Simulation summary

With r2SCAN with HSE06's shift, we obtain for amorphous 51.8HfO$_{2}$-31.1SiO$_{2}$-13.5ZrO$_{2}$-3.6La$_{2}$O$_{3}$ (mol%) (remark: a learned potential made the glass) a calculated Tauc gap of 5.649 eV and a refractive index at 633 nm of 1.932.

With r2SCAN with HSE06's shift, we obtain for amorphous 88SiO$_{2}$·12TiO$_{2}$ (remark: a learned potential made the glass) a calculated Tauc gap of 5.206 eV and a refractive index at 633 nm of 1.538.

With r2SCAN with HSE06's shift, we obtain for amorphous Ge$_{25}$As$_{7}$Te$_{68}$ (remark: a learned potential made the glass; this method failed a lab check: Tauc gap, between like materials) a calculated Tauc gap of 0.648 eV.

With r2SCAN with HSE06's shift, we obtain for amorphous 43.1CaO-19.8Al$_{2}$O$_{3}$-37.1SiO$_{2}$ (mol%) (remark: a learned potential made the glass) a calculated Tauc gap of 6.041 eV and a refractive index at 633 nm of 1.637.

Calculations on amorphous Zr$_{0.54}$Al$_{0.46}$O$_{0.795}$N$_{0.65}$ with r2SCAN with HSE06's shift (remark: a learned potential made the glass) yield a calculated Tauc gap of 3.466 eV and a refractive index at 633 nm of 2.293.

Calculations on amorphous 67.5HfO$_{2}$-19.9Al$_{2}$O$_{3}$-12.6La$_{2}$O$_{3}$ (mol%) with r2SCAN with HSE06's shift (remark: a learned potential made the glass) yield a calculated Tauc gap of 5.690 eV and a refractive index at 633 nm of 1.978.

With r2SCAN with HSE06's shift, we obtain for amorphous Ge34Sb28Te38 (remark: a learned potential made the glass; this method failed a lab check: Tauc gap, between like materials) a calculated Tauc gap of 0.302 eV.

Calculations on amorphous Ge$_{17}$Sb$_{31}$Te$_{52}$ with r2SCAN with HSE06's shift (remark: a learned potential made the glass; this method failed a lab check: Tauc gap, between like materials) yield a calculated Tauc gap of 0.530 eV.